DFT results

- barium hexafluorogermanate (R$\bar{3}$): DFT-PBEsol (remark: doubtful) m$_h$* (harmonic average over directions) 6.444 m_e
- Al$_2$S$_2$Se (I4$_1$md): DFT-PBEsol computed band gap 2.7 eV
- AsFrNa$_2$Te$_4$ (I$\bar{4}$2m): PET-MAD-S 1.6 (machine-learned potential) volume 41 Å3/atom
- AgBeCuGeS$_4$ (I$\bar{4}$): DFT-r2SCAN (remark: doubtful) effective mass of electrons 0.25 m_e